DFT results

r2SCAN with HSE06 band edges run on cubic ordered Ga0.75Al0.25P (space group P-43m, No. 215), P-site F (FP), ordered alloy, under the most favorable growth conditions for the defect, Δμ_F = -5.02 eV and Δμ_P = -1.05 eV relative to the elemental phases (remark: not checked against measurements) finished: charge-state +2 formation energy (EF at the VB maximum) = 1.05 eV, charge-state +1 formation energy (EF at the VB maximum) = 2.17 eV, charge-state 0 formation energy (EF at the VB maximum) = 2.95 eV, charge-state -1 formation energy (EF at the VB maximum) = 5.14 eV, charge-state -2 formation energy (EF at the VB maximum) = 7.16 eV, midgap formation energy = 2.95 eV
r2SCAN+rVV10 with HSE06 band edges run on tetragonal ordered Mg0.5Zn0.5Se (space group P-4m2, No. 115), Mg-site Zr (ZrMg), ordered alloy, under the most favorable growth conditions for the defect, Δμ_Zr = -1.59 eV and Δμ_Mg = -1.32 eV relative to the elemental phases (remark: not checked against measurements) finished: charge-state +2 formation energy (EF at the VB maximum) = -1.72 eV, charge-state +1 formation energy (EF at the VB maximum) = -0.12 eV, charge-state 0 formation energy (EF at the VB maximum) = 2.46 eV, charge-state -1 formation energy (EF at the VB maximum) = 5.68 eV, charge-state -2 formation energy (EF at the VB maximum) = 8.96 eV, midgap formation energy = 1.22 eV
DFT-HSE06 run on monoclinic Al7BN8 (space group Cm, No. 8), B-site Au (AuB), atomically ordered alloy, each species in equilibrium with its pure elemental phase (remark: a lower state may be missing; not checked against measurements) finished: charge-state +1 formation energy (EF at the VB maximum) = 4.65 eV, charge-state 0 formation energy (EF at the VB maximum) = 5.38 eV
r2SCAN with HSE06 band edges run on α-AlF3 (space group R-3c), C on F's site, in the growth that favours it most, with chemical potentials relative to the elements of 0 eV for C and -5.04 eV for F (remark: an unsure finite-size correction; not checked against measurements) finished: charge-state +5 formation energy (EF at the VB maximum) = -10.24 eV